DFT results

Tl2RbBiI6 (space group Fm-3m); PBEsol; electron effective mass m*: 0.59 m₀
TiN (space group Fm-3m), on the lattice of ScN; PBEsol; elastic stiffness c44: 138.5 GPa; Hill-averaged Poisson ratio: 0.153; vL (polycrystal): 7.750 km s⁻¹; polycrystalline shear wave velocity: 4.959 km s⁻¹; elastic Debye temperature θD: 726.5 K [measured: unstrained TiN (Fm-3m): Poisson's ratio 0.222 (ceramic, hot isostatically pressed at 180 MPa, about 99.3% dense, vibrating discs), longitudinal speed of sound 9.4 km/s (Brillouin scattering), transverse speed of sound 5.72 km/s (Brillouin scattering); unstrained TiN (cubic, Fm-3m): C44 163 GPa; unstrained TiN (rock-salt (B1), Fm-3m): Debye temperature 636 K]
Co5Ni3Ge4 (space group Pmm2); AM05 (remark: doubtful: it includes the strain energy of another functional's geometry); enthalpy of formation: -0.26 eV per atom
Ga3AlAs3Bi (space group Pm); PET-OMat-S (machine-learned potential); incompressibility: 51 GPa
PbF2 (space group Fm-3m), (001) plane strained biaxially by -2.4%; PBE; crystal density: 7.762 g/cm3; ⟨dNN⟩: 2.574 Å; smallest first-neighbour distance of lead: 2.574 Å; largest Pb–ligand distance in the first coordination shell: 2.574 Å; strain along the (001) plane normal: 2.357 % [measured: unstrained PbF2 (cubic, Fm-3m): density 7.68 g/cm³]
In4Ga3AlN8 (space group P-4); PBE+D2; computed direct band gap: 0.515 eV
SnSiO4 (space group Pc), (001) plane strained biaxially by -1%; LDA (remark: doubtful); hole conductivity effective mass (directional harmonic mean): 2.350 m₀
Cd2SSe (space group P-4m2), +2.4% shear strain between [100] and [001]; PBE0@PBE; computed E_gap: 2.34 eV
NiFe2 (space group Fm-3m); PBE; electronic DOS in a window of about ±0.2 eV centered on the Fermi energy: 1.111 states/eV per atom; spin polarisation in the vicinity of the Fermi level: -75.72 %; highest spin moment of any atom: 2.818 μB; elastic stiffness c11: 158.6 GPa; elastic stiffness c12: 125.8 GPa; elastic stiffness c44: -7.00 GPa
Ba3SrZr2O8 (space group Amm2), -1.5% uniaxial strain parallel to [001]; PBE; volume: 17.1 Å3/atom
GaCrP (space group P-62m); PBEsol; volume: 12.8 Å3/atom
Ga2AsSb (space group P3m1); PBE (remark: without LO-TO splitting); maximum zone-center phonon frequency (no LO-TO splitting): 237 cm⁻¹
Zr3Co2Al (space group Fd-3m); PBE; a-axis length: 11.76 Å
W3Mo2Si10 (space group C2/m), ε = +1% along [001], all other strain components zero; PET-OMAD-S (machine-learned potential); E_strained − E_unstrained: 1.703 meV/atom; uniaxial normal stress (compression negative): 3.999 GPa
In2SeS (space group P-6m2); PET-MAD-S 1.6+D3(BJ) (machine-learned potential); incompressibility: 31 GPa
PtIn2 (space group Fm-3m); PET-OMAD-S (machine-learned potential); Voigt–Reuss–Hill shear modulus: 26.67 GPa; Young's modulus (Voigt–Reuss–Hill average): 73.39 GPa; elastic stiffness c11: 131.5 GPa; elastic stiffness c12: 82.12 GPa; elastic stiffness c44: 28.08 GPa
monoclinic AlNbO4; PBEsol (remark: doubtful); hole conductivity effective mass (directional harmonic mean): 2.886 m₀
Zr2N2O (space group I4/mmm); PBEsol; ⟨dNN⟩: 2.035 Å; a-axis length: 3.992 Å; cell length c: 11.02 Å; average nearest-neighbor distance at the 4-coordinate Zr site: 2.101 Å
ZrTiN2 (space group P4/mmm), +1% biaxial strain in the (110) plane, other dimensions held; PBE; electronic DOS in a window of about ±0.2 eV centered on the Fermi energy: 0.421 states/eV per atom; average Fermi velocity: 7.247 10⁵ m/s; E_strained − E_unstrained: 4.429 meV/atom; mean in-plane stress σ∥ (positive = tensile): 6.197 GPa
stannite-type Cu2ZnSnS4; rSCAN; computed direct band gap: 0.341 eV
γ-Si3N4 (space group Fd-3m); HSE06@PBE; computed E_gap: 4.75 eV [measured: band gap 5.05 eV (γ, spinel, direct)]
HfVRe (space group Imma), +1% uniaxial strain parallel to [100]; PBEsol; electronic DOS in a window of about ±0.2 eV centered on the Fermi energy: 0.510 states/eV per atom; E_strained − E_unstrained: 0.999 meV/atom; uniaxial normal stress (compression negative): 2.094 GPa
half-Heusler TiCoAs, at a pressure of 5 GPa; GW (G0W0@PBE); computed E_gap: 1.56 eV
In2CrO6 (space group P-31m), +3% uniaxial strain parallel to [0001]; PBEsol; E_strained − E_unstrained: 5.711 meV/atom; uniaxial normal stress (compression negative): 5.701 GPa